H at an interstitial site in amorphous In-Ga-Zn oxide (In:Ga:Zn = 3:2:1 at. ratio), mean of the values at the individual sites by r²SCAN (remark: a learned potential made the glass; not checked against measurements) => minimum activation energy for a single proton jump to another O, charge state +1 0.63 eV
O vacancy holding one H in amorphous Ga-Zn oxide (Ga:Zn = 5:1), Ga–H–Zn bridge in charge state +1, Ga–H 1.60 Å, H–Zn 1.84 Å, min. H···O separation 2.58 Å by r²SCAN (remark: a learned potential made the glass; this method's wavenumbers just missed their lab check) => frequency of the highest harmonic H mode 1827 1/cm, net Bader charge of H -0.46 e
isolated neutral Al–Xe diatomic system, unrestricted formalism, lowest electronic state obtained by scalar-relativistic r2SCAN => net unpaired electron count at an internuclear distance of 1.2 Å 1, net unpaired electron count at an internuclear distance of 1.3 Å 1, net unpaired electron count at an internuclear distance of 1.4 Å 1, net unpaired electron count at an internuclear distance of 1.5 Å 1, net unpaired electron count at an internuclear distance of 1.6 Å 1, net unpaired electron count at an internuclear distance of 1.8 Å 1
Y in place of Hf at the 180° domain wall on (010) in polar orthorhombic (Pca21) HfO2, with the tetragonal pattern reversed and the polar layers in register, which is locally Pbca, at +1% biaxial strain across the polar axis, charge -1, defect at (0, 0, 0) of the non-polar parent's cell, one defect per 53 Å² of wall, wall moving with oxygen crossing the cation plane by PBEsol on r2SCAN+rVV10 geometries (remark: not checked against measurements; uncorrected for its images' field, which can attract the wall) => energy barrier for the domain wall to step through the defect in the easier direction 0.912 eV, energy barrier for the domain wall to step through the defect in the harder direction 0.938 eV, highest overall energy barrier for domain-wall motion past the defect in the easier direction 0.912 eV, E<sub>a</sub> for domain-wall motion past the defect (overall, hard direction) 0.938 eV